First-principles data

| compound | space group | case | method | remark | result |
|---|---|---|---|---|---|
| intermetallic Ru2Al3 | I4/mmm | Li impurity, element-rich limits at μ_i = μ_i(pure element) or where a vacancy formation energy reaches zero, other compounds neglected | optB86b-vdW on r²SCAN geometries | the same calculation in r2SCAN missed its lab check; this route is in doubt | Q (V_Ru mechanism, equilibrium, Ru-rich, from the most stable site) 6.24 eV; activation energy for Al-vacancy-mediated diffusion at equilibrium under Ru-rich conditions, referenced to the most stable site 2.73 eV; activation energy for Ru-vacancy-mediated diffusion at equilibrium under Al-rich conditions, referenced to the most stable site 3.46 eV; Q (V_Al mechanism, equilibrium, Al-rich, from the most stable site) 5.52 eV |
| RuAl | Pm-3m | dissolved Cd, rich limits set by the pure elements or spontaneous vacancies, ignoring other compounds | PBEsol on r²SCAN geometries | the same calculation in r2SCAN missed its lab check; this route is in doubt | Q (V_Ru mechanism, equilibrium, Ru-rich, from the most stable site) 4.05 eV; activation energy for Al-vacancy-mediated diffusion at equilibrium under Ru-rich conditions, referenced to the most stable site 6.27 eV; activation energy for Ru-vacancy-mediated diffusion at equilibrium under Al-rich conditions, referenced to the most stable site 2.80 eV; Q (V_Al mechanism, equilibrium, Al-rich, from the most stable site) 10.03 eV |
| RuSi (ruthenium silicide) | Pm-3m | Pd impurity, element-rich limits at μ_i = μ_i(pure element) or where a vacancy formation energy reaches zero, other compounds neglected | optB86b-vdW on r²SCAN geometries | the same calculation in r2SCAN missed its lab check; may not be converged with the cell's size; this route is in doubt | Q (V_Ru mechanism, equilibrium, Ru-rich, from the most stable site) 4.65 eV; activation energy for Si-vacancy-mediated diffusion at equilibrium under Ru-rich conditions, referenced to the most stable site 3.17 eV; activation energy for Ru-vacancy-mediated diffusion at equilibrium under Si-rich conditions, referenced to the most stable site 4.05 eV; Q (V_Si mechanism, equilibrium, Si-rich, from the most stable site) 4.98 eV |